First-principles data

Ta2AlC in P63/mmc, Fe-on-Ta substitution (FeTa) by r2SCAN (remark: not checked against measurements) => Fe impurity formation energy, referenced to bulk Fe and bulk Ta 2.00 eV